We ran GGA-PBEsol on A15 Ta$_{3}$Sn (biaxially strained by +2.4% in the (001) plane) and found that its density of states within about 0.2 eV of the Fermi level is 1.039 states/eV per atom, its energy relative to the unstrained cell is 19.37 meV/atom and its mean in-plane stress, positive in tension is 7.738 GPa.
We ran r²SCAN on 8H-ZnS (biaxially strained by +2.4% in the (0001) plane) and found that its calculated smallest direct gap is 2.465 eV. Experimentally, unstrained ZnS (8H, P63mc) has a band gap of 3.83 eV.